Computed values

When the reaction O-H* + HfCp(NMe2)3 → O-Hf(C5H5)(NMe2)2* + HNMe2 (HfCp(NMe2)3 = (cyclopentadienyl)tris(dimethylamido)hafnium) at a full inhibitor layer of butylphosphonic acid (bound by BuPO3H2 + OH* → PC4H10O3* + H2O; 3.4 per nm²) on amorphous SiO2 with 4.1 OH per nm² (1.45 nm² cell) is calculated with HSE06-D3(BJ)//r2SCAN+rVV10 (remark: not checked against measurements; from a constrained structure, not a true saddle; one patch of a glass that a learned potential made; the slab has a lower form; the true top may be higher), the transition-state energy (relative to the separated reactants) is 1.84 eV, the activation barrier (from the adsorbed state) is 2.70 eV and the shift of the transition-state energy by the inhibitor (inhibited less uninhibited surface, each at its best site) is 3.50 eV.
We ran HSE06-D3(BJ)//r2SCAN+rVV10 on the reaction Ru(tmm)(CO)3 → Ru(tmm)(CO)2* + CO (Ru(tmm)(CO)3 = tricarbonyl(trimethylenemethane)ruthenium) at a full inhibitor layer of benzotriazole (bound by benzotriazole + NH2* → C6H4N3* + NH3; 3.4 per nm²) on amorphous Si3N4 with 4.3 NH2 and 4.3 NH per nm² (1.16 nm² cell) (remark: not checked against measurements; from a constrained structure, not a true saddle; its edge-sharing tetrahedra may be unusually reactive; one patch of a glass that a learned potential made; the slab has a lower form) and found that its transition-state energy (relative to the separated reactants) is 3.16 eV, its activation barrier (from the adsorbed state) is 3.79 eV and its shift of the transition-state energy by the inhibitor (inhibited less uninhibited surface, each at its best site) is 2.32 eV.
We ran RPBE//r2SCAN+rVV10 on the reaction SiH2(NEt2)2 → C8H21N2Si* + H* (by C-H scission; SiH2(NEt2)2 = bis(diethylamino)silane) on pristine Ru(0001) (1.57 nm² surface unit cell) (remark: r2SCAN+rVV10 missed its lab check on barriers; a lower path may exist; other bonds change too) and found that its transition-state energy (relative to the separated reactants) is -0.51 eV and its largest barrier from a minimum on the path itself is 0.76 eV.